Computed values

tetragonal AlNi$_2$Zr$_5$ in I4/mmm by r2SCAN meta-GGA → formation energy -0.3 eV per atom